First-principles data

We ran r²SCAN on Al2O3 (R-3c) (corundum-type structure, in shear on (01-12) along [01-1-1], other stresses relaxed) and found that its deformation energy (21% strain in shear) is 209.1 meV atom⁻¹, its deformation energy (24.5% strain in shear) is 279.2 meV atom⁻¹ and its deformation energy (28% strain in shear) is 354.7 meV atom⁻¹.

When a surface Ru atom (bonded to 6 Al and 4 Ru, and to C of the adsorbate; 0.1 Å above the adsorbate-free surface's top heavy atom; one of 2 alike) beside reacted CF2 (split into CF (on Ru) and F (on Al)) on bare RuAl(110) (coverage 1.00 per nm²) is calculated with r²SCAN+rVV10 (remark: other products may be lower), the shortest Ru–Al bond is 2.56 angstrom, the longest Ru–Al bond length is 2.68 angstrom, the lower end of the Ru–Ru bond-length range is 2.83 angstrom, the longest Ru–Ru bond is 3.06 angstrom and the Ru(surface)-C(adsorbate) bond distance is 1.93 angstrom.